Relaxed structures from a DFT study of interstitial C near the interface of SiO2 on the polar faces of 4H-SiC (model 3)

They can include metastable forms and reference structures, such as a clean host or a free molecule. Learned potentials proposed many of the starting structures, and made any amorphous part.

A periodic cell (C92H8O62Si119, charge +1, net moment 1 μB), relaxed in r2SCAN:
281
Lattice="11.0972 0 0 -0.4268 11.089 0 -0.2774 0.1456 26.3739" pbc="T T T"
C 8.021 0.796 0.649
C 4.116 4.498 0.597
C 3.264 7.485 0.574
C 0.026 0.076 0.696
C 5.02 1.529 0.684
C 1.952 2.189 0.736
C 10.123 3.025 0.709
C 7.128 3.769 0.663
C 1.152 5.225 0.729
C 6.298 6.71 0.736
C 5.493 9.649 0.652
C 9.291 5.974 0.769
C 0.321 8.181 0.753
C 8.478 8.988 0.761
C 2.401 10.416 0.819
Si 9.759 1.277 1.24
Si 3.708 2.754 1.221
Si 6.729 2.033 1.287
Si 0.721 3.502 1.317
Si 8.841 4.251 1.298
Si 5.842 4.983 1.287
Si 2.861 5.742 1.257
Si -0.109 6.46 1.335
Si 8.015 7.211 1.296
Si 5.001 7.944 1.277
Si 2.022 8.659 1.342
Si 10.195 9.471 1.298
Si 7.155 10.193 1.336
Si 4.176 10.888 1.258
Si 1.606 0.543 1.595
C 9.714 1.3 3.18
C 6.719 2.028 3.184
C 3.714 2.754 3.159
C 0.744 3.498 3.218
C 8.851 4.248 3.2
C 5.859 4.983 3.185
C 2.878 5.733 3.176
C -0.099 6.459 3.23
C 8.011 7.228 3.195
C 5.007 7.942 3.184
C 2.046 8.661 3.236
C 10.1 9.482 3.155
C 7.14 10.176 3.218
C 4.156 10.89 3.184
C 1.588 0.521 3.394
Si 6.282 0.309 3.828
Si 8.428 2.526 3.816
Si 5.431 3.257 3.804
Si 2.458 4 3.814
Si 10.563 4.736 3.838
Si 7.581 5.491 3.81
Si 4.582 6.214 3.816
Si 9.742 7.729 3.77
Si 6.72 8.441 3.817
Si 3.741 9.17 3.838
Si 8.849 10.68 3.813
Si 3.319 1.033 3.864
Si 0.302 1.788 3.88
Si 1.599 6.957 3.876
Si 0.715 9.818 3.861
C -0.052 8.597 5.222
C 6.285 0.306 5.731
C 8.428 2.533 5.725
C 5.447 3.256 5.712
C 2.475 3.976 5.727
C 10.588 4.72 5.744
C 7.623 5.515 5.721
C 4.616 6.209 5.722
C 6.739 8.444 5.726
C 3.767 9.162 5.746
C 8.833 10.689 5.74
C 3.299 1.008 5.764
C 0.309 1.778 5.774
C 1.673 6.899 5.784
C 9.834 7.736 5.751
C 0.75 9.816 5.843
Si 6.721 2.029 6.348
Si 5.89 4.989 6.346
Si 1.58 0.566 6.421
Si 9.697 1.324 6.383
Si 3.743 2.755 6.367
Si 0.775 3.5 6.384
Si 8.877 4.254 6.356
Si 2.937 5.678 6.386
Si -0.025 6.395 6.415
Si 8.004 7.24 6.379
Si 5.035 7.923 6.369
Si 2.122 8.61 6.443
Si 7.123 10.168 6.369
Si 4.167 10.885 6.383
Si 10.012 9.56 6.548
C 6.728 2.017 8.232
C 3.744 2.76 8.249
C 8.883 4.25 8.237
C 5.882 4.981 8.232
C 1.604 0.542 8.302
C 9.719 1.283 8.26
C 0.773 3.506 8.274
C 2.907 5.707 8.277
C -0.073 6.467 8.289
C 8.036 7.212 8.25
C 5.025 7.927 8.259
C 2.053 8.662 8.314
C 7.16 10.142 8.258
C 4.167 10.885 8.264
C 10.144 9.426 8.356
Si 7.168 3.749 8.843
Si 8.01 0.786 8.875
Si 5.013 1.53 8.88
Si 2.053 2.28 8.93
Si 10.156 3.007 8.886
Si 4.173 4.476 8.9
Si 1.204 5.225 8.93
Si 9.312 5.973 8.893
Si 6.32 6.705 8.875
Si 3.328 7.42 8.941
Si 5.448 9.653 8.895
Si 2.469 10.396 8.931
Si 10.994 0.082 8.97
Si 0.351 8.181 8.965
Si 8.426 8.916 8.959
C 8.009 0.767 10.743
C 7.171 3.751 10.704
C 5.003 1.529 10.762
C 2.053 2.284 10.834
C 10.156 2.991 10.761
C 4.159 4.481 10.79
C 1.187 5.237 10.823
C 9.326 5.982 10.774
C 6.33 6.711 10.751
C 3.31 7.426 10.843
C 5.449 9.646 10.776
C 2.461 10.403 10.819
C -0.109 0.067 10.861
C 0.343 8.207 10.874
C 8.458 8.903 10.853
Si 6.728 2.02 11.298
Si 8.886 4.244 11.325
Si 5.885 4.98 11.322
Si 9.669 1.295 11.448
Si 0.747 3.511 11.428
Si 5.034 7.915 11.407
Si 7.156 10.139 11.409
Si 4.178 10.889 11.406
Si 1.617 0.558 11.46
Si 3.771 2.774 11.484
Si 2.884 5.695 11.493
Si -0.078 6.473 11.481
Si 8.03 7.153 11.458
Si 2.06 8.694 11.509
Si 10.156 9.436 11.538
C 6.723 1.999 13.106
C 8.911 4.256 13.143
C 5.865 4.989 13.135
C 1.614 0.59 13.336
C 0.716 3.519 13.304
C 5.037 7.883 13.276
C 7.145 10.112 13.277
C 4.197 10.884 13.284
C 9.619 1.302 13.367
C 2.874 5.677 13.446
C -0.055 6.487 13.395
C 8.035 7.111 13.379
C 2.088 8.723 13.437
C 3.799 2.782 13.459
C 10.161 9.462 13.493
Si 6.328 0.336 13.789
Si 3.369 1.026 13.935
Si 0.246 1.797 13.861
Si 8.289 2.656 13.878
Si 5.655 3.303 13.906
Si 10.519 4.759 13.903
Si 7.543 5.266 13.9
Si 4.64 6.141 13.88
Si 6.746 8.354 13.865
Si 9.724 7.683 14.035
Si 3.862 9.163 13.979
Si 8.783 10.663 14.018
Si 2.395 3.915 14.059
Si 1.659 6.997 14.05
Si 0.815 9.995 14.086
C 7.17 3.731 15.124
O 6.447 0.556 15.402
O 0.096 1.869 15.471
O 10.206 4.821 15.527
O 4.859 5.942 15.487
H 9.711 7.652 15.517
O 6.707 8.252 15.488
O 3.431 0.845 15.555
O 4.231 9.146 15.608
O 8.459 10.679 15.648
O 2.055 3.637 15.688
O 1.784 7.204 15.681
O 1.022 10.246 15.727
H 7.175 3.725 16.21
Si 1.019 2.649 16.542
Si 5.55 8.745 16.515
Si 7.109 11.105 16.471
Si 2.408 0.168 16.613
Si 10.509 4.882 17.117
Si 4.708 6.043 17.087
Si 1.864 6.758 17.24
O 6.3 9.952 17.296
O 1.712 1.448 17.352
O 7.908 1.211 17.469
O 0.007 3.432 17.529
O 0.581 5.881 17.496
O 3.172 5.863 17.494
O 5.203 7.532 17.522
O 5.512 4.857 17.803
O 2.736 10.527 17.822
O 9.315 5.489 18.031
O 1.831 7.855 18.423
Si 7.601 1.67 18.967
O 7.034 3.18 19.018
Si 5.72 4.099 19.215
O 10.505 7.648 19.421
Si 2.584 10.528 19.437
Si 9.622 6.27 19.45
O 4.461 3.17 19.63
O 6.534 0.675 19.691
Si 0.906 8.221 19.718
O 8.999 1.619 19.78
O 1.154 9.831 19.836
O 3.833 9.611 19.93
O 8.172 6.676 20.015
O 3.066 0.935 20.071
O 5.971 5.218 20.351
O 10.421 5.175 20.358
O 5.879 7.872 20.514
Si 3.848 2.176 20.767
Si 6.767 6.553 20.791
Si 4.777 8.931 21.051
O 1.354 7.621 21.167
Si 6.282 0.597 21.304
Si 9.052 1.702 21.386
O 5.033 1.545 21.677
O 2.922 3.042 21.763
O 9.397 3.2 21.838
Si 10.353 4.497 21.823
O 5.581 10.157 21.765
O 10.138 0.676 21.989
O 7.61 1.228 21.986
O 2.789 5.692 22.089
O 3.813 8.121 22.057
Si 2.463 7.269 22.291
O 0.688 4.132 22.447
O 7.103 6.388 22.372
Si 2.29 4.248 22.622
O 9.651 5.575 22.783
O 8.728 9.647 23.216
Si 8.257 6.004 23.424
Si 9.499 11.063 23.419
O 2.003 7.586 23.855
O -0.127 11.022 24.09
O 2.698 4.192 24.209
O 8.654 7.293 24.302
O 9.03 0.834 24.448
Si 8.031 8.751 24.37
O 7.772 4.922 24.498
O 6.424 8.621 24.478
O 7.142 2.437 24.649
O 5.275 4.136 24.6
O 3.937 9.12 24.677
O 5.949 11.112 24.65
O 4.079 6.41 24.752
Si 3.159 7.731 25.033
Si 3.912 4.826 25.096
Si 7.59 0.995 25.163
Si 6.757 3.884 25.179
Si 5.369 9.68 25.161
Si 0.826 0.416 25.526
O 1.371 1.986 25.684
O 8.491 9.47 25.739
O 1.74 10.562 25.769
H 4.749 1.66 25.959
H 9.882 3.201 25.984
H 0.831 5.359 26.003
H 6.029 6.851 26.014
H 0.069 8.312 26.028
H 9.053 6.128 26.053

A periodic cell (C92H8O62Si119, charge +2), relaxed in r2SCAN:
281
Lattice="11.0972 0 0 -0.4268 11.089 0 -0.2774 0.1456 26.3739" pbc="T T T"
C 3.31 7.452 0.517
C 8.044 0.781 0.649
C 4.141 4.483 0.573
C 5.516 9.639 0.646
C 0.051 0.053 0.712
C 5.042 1.518 0.675
C 1.971 2.189 0.72
C 10.139 3.007 0.709
C 7.146 3.753 0.655
C 1.166 5.215 0.717
C 6.331 6.695 0.731
C 0.342 8.16 0.726
C 9.308 5.957 0.771
C 8.508 8.972 0.789
C 2.429 10.404 0.797
Si 9.778 1.259 1.24
Si 3.732 2.747 1.199
Si 2.887 5.721 1.215
Si 5.031 7.926 1.25
Si 2.068 8.621 1.243
Si 4.203 10.878 1.244
Si 6.751 2.021 1.28
Si 0.734 3.497 1.306
Si 8.854 4.234 1.293
Si 5.862 4.969 1.271
Si -0.096 6.448 1.327
Si 8.04 7.192 1.312
Si 10.231 9.438 1.321
Si 7.177 10.18 1.335
Si 1.64 0.548 1.567
C 3.728 2.746 3.146
C 2.905 5.707 3.143
C 2.104 8.601 3.124
C 9.736 1.272 3.187
C 6.733 2.014 3.181
C 0.755 3.492 3.208
C 8.862 4.232 3.198
C 5.87 4.97 3.172
C -0.087 6.457 3.228
C 8.03 7.21 3.211
C 5.033 7.923 3.162
C 10.182 9.412 3.237
C 7.172 10.156 3.217
C 4.174 10.88 3.179
C 1.621 0.525 3.381
Si 0.83 9.816 3.622
Si 6.305 0.296 3.825
Si 8.439 2.51 3.819
Si 5.444 3.249 3.797
Si 2.469 3.988 3.8
Si 10.568 4.733 3.837
Si 7.582 5.468 3.815
Si 4.599 6.201 3.801
Si 1.634 6.908 3.809
Si 6.736 8.424 3.819
Si 3.776 9.148 3.796
Si 8.877 10.653 3.836
Si 3.349 1.04 3.863
Si 0.31 1.795 3.877
Si 9.732 7.69 3.851
C 1.06 9.568 5.467
C 6.267 0.306 5.727
C 8.421 2.527 5.725
C 5.441 3.259 5.706
C 2.463 3.99 5.717
C 10.558 4.776 5.74
C 7.577 5.479 5.72
C 4.595 6.21 5.711
C 1.626 6.893 5.728
C 6.73 8.43 5.725
C 3.783 9.163 5.718
C 8.797 10.686 5.744
C 3.302 1.052 5.773
C 0.28 1.869 5.769
C 9.718 7.725 5.767
C 0.36 10.317 6.2
Si 5.871 4.982 6.346
Si 9.68 1.321 6.392
Si 6.713 2.031 6.35
Si 3.756 2.792 6.373
Si 0.745 3.586 6.388
Si 8.855 4.255 6.357
Si 2.915 5.682 6.373
Si -0.1 6.481 6.395
Si 7.992 7.189 6.371
Si 5.051 7.912 6.367
Si 2.235 8.474 6.443
Si 7.09 10.16 6.372
Si 4.154 10.899 6.389
Si 1.614 0.863 6.544
Si 9.849 9.404 6.543
C 6.712 2.025 8.23
C 8.866 4.258 8.236
C 5.86 4.991 8.231
C 9.706 1.292 8.261
C 3.73 2.786 8.255
C 0.756 3.535 8.277
C 2.881 5.73 8.263
C -0.097 6.488 8.277
C 8.004 7.209 8.254
C 5.005 7.938 8.255
C 2.025 8.685 8.279
C 7.139 10.147 8.259
C 4.151 10.899 8.261
C 1.6 0.605 8.372
C 10.103 9.427 8.371
Si 7.15 3.76 8.847
Si 7.992 0.793 8.879
Si 4.999 1.548 8.888
Si 10.137 3.021 8.892
Si 4.156 4.5 8.906
Si 1.175 5.256 8.932
Si 9.289 5.985 8.898
Si 6.3 6.711 8.884
Si 3.311 7.435 8.947
Si 5.43 9.663 8.901
Si 2.461 10.419 8.934
Si 10.962 0.088 8.981
Si 2.047 2.341 8.981
Si 0.315 8.193 8.966
Si 8.39 8.91 8.979
C 7.991 0.778 10.745
C 7.151 3.764 10.705
C 4.982 1.545 10.764
C 10.139 3.004 10.764
C 4.138 4.501 10.791
C 1.166 5.257 10.823
C 9.307 5.995 10.776
C 6.306 6.723 10.756
C 3.287 7.444 10.84
C 5.428 9.659 10.777
C 2.441 10.416 10.815
C 10.968 0.08 10.866
C 2.038 2.313 10.861
C 0.326 8.223 10.872
C 8.433 8.912 10.865
Si 6.71 2.033 11.304
Si 8.867 4.257 11.331
Si 5.866 4.994 11.329
Si 0.724 3.535 11.444
Si 5.014 7.928 11.414
Si 7.135 10.152 11.418
Si 4.16 10.902 11.412
Si 1.596 0.574 11.467
Si 9.65 1.309 11.458
Si 3.758 2.795 11.502
Si 2.863 5.711 11.5
Si -0.098 6.49 11.488
Si 8.009 7.162 11.469
Si 2.039 8.709 11.515
Si 10.135 9.448 11.546
C 6.704 2.012 13.109
C 8.892 4.268 13.146
C 5.847 5 13.139
C 1.596 0.604 13.337
C 0.695 3.535 13.312
C 5.016 7.895 13.278
C 7.125 10.124 13.28
C 4.177 10.898 13.285
C 9.6 1.315 13.371
C 2.855 5.691 13.447
C -0.075 6.502 13.398
C 8.015 7.122 13.385
C 2.069 8.737 13.436
C 3.784 2.797 13.466
C 10.142 9.474 13.495
Si 6.309 0.349 13.795
Si 3.35 1.039 13.941
Si 0.228 1.811 13.868
Si 8.271 2.669 13.884
Si 5.639 3.315 13.915
Si 10.498 4.773 13.911
Si 7.524 5.277 13.908
Si 4.623 6.152 13.888
Si 6.726 8.366 13.872
Si 9.704 7.697 14.043
Si 3.843 9.176 13.984
Si 8.763 10.675 14.024
Si 2.377 3.929 14.068
Si 1.641 7.011 14.054
Si 0.797 10.008 14.091
C 7.153 3.742 15.129
O 6.43 0.57 15.405
O 0.082 1.877 15.475
O 10.181 4.831 15.53
O 4.85 5.947 15.491
H 9.693 7.666 15.523
O 6.683 8.263 15.492
O 3.414 0.855 15.557
O 4.211 9.162 15.608
O 8.439 10.686 15.65
O 2.039 3.645 15.692
O 1.773 7.217 15.68
O 1.005 10.257 15.727
H 7.159 3.737 16.215
Si 1.004 2.656 16.55
Si 5.526 8.758 16.521
Si 7.091 11.116 16.477
Si 2.394 0.175 16.618
Si 10.492 4.889 17.12
Si 4.695 6.05 17.095
Si 1.855 6.761 17.238
O 6.278 9.966 17.298
O 1.699 1.454 17.357
O 7.898 1.223 17.467
O -0.01 3.44 17.531
O 0.567 5.89 17.486
O 3.157 5.858 17.486
O 5.175 7.545 17.524
O 5.506 4.875 17.818
O 2.725 10.527 17.819
O 9.303 5.495 18.035
O 1.83 7.859 18.418
Si 7.598 1.68 18.968
O 7.033 3.189 19.022
Si 5.72 4.109 19.227
O 10.508 7.647 19.425
Si 2.588 10.525 19.435
Si 9.624 6.27 19.455
O 4.462 3.178 19.641
O 6.537 0.68 19.694
Si 0.907 8.22 19.716
O 8.999 1.622 19.777
O 1.161 9.828 19.846
O 3.841 9.607 19.917
O 8.182 6.675 20.033
O 3.08 0.929 20.068
O 5.979 5.22 20.37
O 10.425 5.166 20.353
O 5.894 7.879 20.5
Si 3.857 2.17 20.768
Si 6.773 6.56 20.797
Si 4.786 8.93 21.036
O 1.362 7.605 21.158
Si 6.288 0.594 21.306
Si 9.058 1.692 21.381
O 5.044 1.547 21.684
O 2.917 3.017 21.769
O 9.408 3.186 21.845
Si 10.357 4.488 21.816
O 5.58 10.155 21.766
O 10.147 0.663 21.978
O 7.623 1.21 21.993
O 3.829 8.105 22.038
O 2.809 5.67 22.065
Si 2.483 7.247 22.262
O 0.691 4.133 22.45
O 7.106 6.416 22.385
Si 2.293 4.236 22.608
O 9.648 5.562 22.776
O 8.767 9.624 23.231
Si 8.264 6.007 23.421
Si 9.524 11.048 23.403
O 2.043 7.551 23.838
O -0.101 11.011 24.076
O 2.705 4.189 24.2
O 8.692 7.274 24.32
Si 8.083 8.736 24.392
O 9.068 0.8 24.462
O 7.762 4.937 24.502
O 6.477 8.621 24.509
O 7.212 2.434 24.645
O 5.286 4.062 24.592
O 4.15 6.378 24.714
O 3.98 9.101 24.656
O 5.971 11.113 24.65
Si 3.221 7.694 24.982
Si 3.94 4.799 25.063
Si 7.624 0.984 25.157
Si 6.777 3.867 25.166
Si 5.401 9.676 25.151
Si 0.837 0.404 25.511
O 1.365 1.981 25.68
O 1.77 10.576 25.749
O 8.558 9.439 25.773
H 4.775 1.649 25.949
H 9.891 3.178 25.983
H 0.829 5.351 25.992
H 6.082 6.835 26.009
H 0.033 8.292 26.001
H 9.057 6.119 26.055

A periodic cell (C92H8O62Si119, charge +2), relaxed in r2SCAN:
281
Lattice="11.0972 0 0 -0.4268 11.089 0 -0.2774 0.1456 26.3739" pbc="T T T"
C 8.034 0.802 0.644
C 7.137 3.778 0.65
C 4.129 4.507 0.572
C 3.276 7.498 0.558
C 5.508 9.66 0.649
C 0.042 0.073 0.715
C 5.033 1.54 0.67
C 1.962 2.2 0.721
C 10.131 3.028 0.698
C 1.157 5.236 0.714
C 6.308 6.72 0.724
C 9.299 5.981 0.765
C 0.334 8.189 0.756
C 8.508 8.997 0.785
C 2.419 10.431 0.81
Si 9.772 1.278 1.234
Si 3.72 2.767 1.196
Si 2.875 5.75 1.215
Si 4.194 10.9 1.245
Si 6.742 2.041 1.273
Si 0.729 3.511 1.295
Si 8.847 4.255 1.28
Si 5.85 4.992 1.266
Si -0.103 6.472 1.322
Si 8.022 7.218 1.29
Si 5.012 7.955 1.262
Si 2.034 8.677 1.323
Si 7.172 10.199 1.333
Si 10.229 9.469 1.351
Si 1.626 0.56 1.585
C 3.725 2.773 3.14
C 2.895 5.735 3.138
C 9.73 1.293 3.173
C 6.728 2.034 3.175
C 0.75 3.51 3.202
C 8.853 4.249 3.188
C 5.86 4.991 3.17
C -0.095 6.478 3.232
C 8.004 7.228 3.186
C 5.01 7.952 3.173
C 2.046 8.69 3.221
C 10.177 9.452 3.24
C 7.165 10.175 3.215
C 4.173 10.904 3.173
C 1.616 0.558 3.384
Si 6.303 0.312 3.817
Si 8.438 2.52 3.803
Si 5.439 3.266 3.789
Si 2.463 4.01 3.791
Si 10.562 4.734 3.804
Si 7.574 5.487 3.798
Si 4.588 6.226 3.799
Si 1.644 6.965 3.784
Si 9.7 7.734 3.788
Si 6.719 8.446 3.815
Si 3.752 9.187 3.822
Si 8.875 10.674 3.834
Si 3.347 1.06 3.854
Si 0.31 1.803 3.874
Si 0.769 9.902 3.902
C 6.307 0.303 5.721
C 8.439 2.529 5.715
C 5.444 3.263 5.703
C 2.465 4.007 5.713
C 10.575 4.761 5.736
C 7.575 5.486 5.711
C 4.585 6.222 5.715
C 1.663 6.98 5.691
C 9.68 7.749 5.692
C 6.72 8.434 5.726
C 3.752 9.19 5.73
C 8.863 10.671 5.739
C 3.332 1.053 5.753
C 0.319 1.801 5.767
C 0.761 9.912 5.792
Si -0.084 6.537 6.037
Si 6.724 2.028 6.328
Si 8.85 4.255 6.328
Si 5.863 4.987 6.328
Si 2.892 5.716 6.348
Si 7.995 7.202 6.337
Si 1.616 0.565 6.381
Si 9.71 1.302 6.361
Si 3.747 2.777 6.351
Si 0.77 3.518 6.361
Si 5.012 7.943 6.351
Si 2.063 8.703 6.368
Si 10.136 9.457 6.37
Si 7.156 10.156 6.352
Si 4.181 10.908 6.36
C 0.025 6.984 7.886
C 9.703 1.291 8.247
C 6.714 2.001 8.219
C 3.738 2.769 8.245
C 8.83 4.197 8.225
C 5.862 4.984 8.227
C 8.02 7.196 8.245
C 7.158 10.131 8.249
C 1.611 0.538 8.286
C 0.77 3.442 8.265
C 2.867 5.717 8.264
C 5.002 7.931 8.251
C 2.088 8.711 8.278
C 10.117 9.486 8.283
C 4.18 10.898 8.251
C -0.209 5.972 8.608
Si 7.114 3.714 8.84
Si 10.978 0.108 8.936
Si 8.002 0.773 8.865
Si 5.008 1.533 8.874
Si 2.065 2.235 8.924
Si 10.135 2.982 8.89
Si 4.169 4.479 8.892
Si 6.285 6.715 8.872
Si 3.31 7.435 8.941
Si 8.437 8.92 8.936
Si 5.447 9.656 8.886
Si 2.497 10.434 8.921
Si 1.336 5.014 9.043
Si 9.055 5.859 8.998
Si 0.397 8.484 8.985
C 7.999 0.766 10.737
C 7.154 3.745 10.703
C 10.98 0.068 10.844
C 4.992 1.531 10.758
C 2.045 2.278 10.832
C 10.145 2.991 10.767
C 4.146 4.485 10.788
C 9.283 5.972 10.823
C 6.312 6.713 10.752
C 3.294 7.427 10.844
C 0.336 8.219 10.849
C 8.452 8.901 10.844
C 5.44 9.647 10.77
C 2.457 10.405 10.812
C 1.199 5.213 10.877
Si 6.715 2.011 11.301
Si 5.873 4.981 11.328
Si 9.657 1.286 11.45
Si 8.863 4.213 11.357
Si 5.021 7.922 11.411
Si 7.147 10.138 11.404
Si 4.174 10.89 11.408
Si 1.606 0.553 11.46
Si 3.762 2.773 11.489
Si 0.734 3.481 11.461
Si 2.899 5.7 11.53
Si -0.087 6.477 11.478
Si 7.996 7.173 11.486
Si 2.062 8.7 11.516
Si 10.136 9.447 11.541
C 6.712 1.998 13.106
C 5.854 4.987 13.138
C 8.899 4.249 13.163
C 1.602 0.588 13.333
C 0.705 3.512 13.321
C 5.025 7.885 13.278
C 7.135 10.111 13.272
C 4.187 10.885 13.284
C 9.607 1.298 13.366
C -0.065 6.492 13.38
C 8.018 7.114 13.396
C 2.077 8.724 13.436
C 3.788 2.782 13.459
C 2.87 5.677 13.467
C 10.152 9.462 13.488
Si 6.319 0.334 13.793
Si 3.358 1.024 13.938
Si 0.233 1.787 13.872
Si 8.275 2.647 13.892
Si 5.643 3.3 13.91
Si 10.51 4.76 13.912
Si 7.528 5.263 13.916
Si 4.639 6.145 13.897
Si 6.731 8.362 13.878
Si 9.714 7.687 14.037
Si 3.853 9.166 13.985
Si 8.769 10.661 14.022
Si 2.387 3.909 14.077
Si 1.65 7.001 14.058
Si 0.806 9.996 14.091
C 7.153 3.725 15.133
O 6.445 0.56 15.401
O 0.08 1.857 15.477
O 10.205 4.842 15.529
O 4.882 5.949 15.496
H 9.717 7.652 15.517
O 6.691 8.268 15.496
O 3.417 0.846 15.553
O 4.217 9.152 15.609
O 8.448 10.675 15.647
O 2.04 3.626 15.696
O 1.755 7.207 15.683
O 1.014 10.244 15.725
H 7.151 3.719 16.218
Si 5.534 8.759 16.528
Si 7.104 11.112 16.48
Si 2.401 0.165 16.62
Si 0.999 2.64 16.554
Si 10.5 4.886 17.127
Si 4.713 6.051 17.099
Si 1.86 6.755 17.245
O 6.285 9.967 17.302
O 1.698 1.44 17.357
O 7.914 1.22 17.465
O -0.024 3.424 17.524
O 0.592 5.86 17.505
O 3.171 5.862 17.473
O 5.189 7.546 17.531
O 5.522 4.873 17.815
O 2.739 10.525 17.818
O 9.309 5.509 18.024
O 1.832 7.856 18.42
Si 7.611 1.68 18.969
O 7.049 3.192 19.012
Si 5.733 4.106 19.225
O 10.508 7.656 19.414
Si 2.592 10.531 19.438
Si 9.622 6.28 19.452
O 4.475 3.172 19.626
O 6.544 0.685 19.689
Si 0.907 8.227 19.717
O 9.011 1.626 19.777
O 1.161 9.836 19.832
O 3.844 9.615 19.921
O 8.177 6.683 20.023
O 3.077 0.94 20.062
O 10.426 5.175 20.343
O 5.984 5.217 20.366
O 5.882 7.873 20.513
Si 3.859 2.18 20.763
Si 6.773 6.559 20.801
Si 4.785 8.937 21.048
O 1.355 7.625 21.163
Si 6.292 0.602 21.303
Si 9.063 1.707 21.385
O 5.042 1.549 21.676
O 2.929 3.048 21.753
O 9.406 3.206 21.837
Si 10.362 4.504 21.811
O 5.59 10.162 21.762
O 10.148 0.68 21.988
O 7.621 1.232 21.985
O 2.799 5.701 22.081
O 3.815 8.133 22.053
Si 2.469 7.276 22.283
O 0.697 4.141 22.438
O 7.111 6.406 22.384
Si 2.298 4.255 22.608
O 9.664 5.592 22.763
O 8.743 9.65 23.231
Si 8.276 6.015 23.421
Si 9.512 11.067 23.416
O 2.011 7.597 23.849
O -0.116 11.018 24.09
O 2.711 4.198 24.196
O 8.68 7.293 24.314
Si 8.065 8.755 24.393
O 9.05 0.84 24.453
O 7.804 4.923 24.493
O 6.458 8.628 24.508
O 7.153 2.442 24.643
O 5.297 4.153 24.579
O 5.966 11.118 24.643
O 4.094 6.423 24.739
O 3.959 9.131 24.667
Si 3.174 7.744 25.013
Si 3.929 4.837 25.068
Si 7.605 1.002 25.155
Si 6.774 3.893 25.161
Si 5.389 9.689 25.157
Si 0.831 0.411 25.524
O 1.367 1.987 25.678
O 8.545 9.463 25.766
O 1.756 10.572 25.763
H 4.765 1.669 25.944
H 9.886 3.198 25.973
H 0.821 5.374 25.988
H 9.061 6.14 26.049
H 6.039 6.863 26.002
H 0.056 8.337 26.031
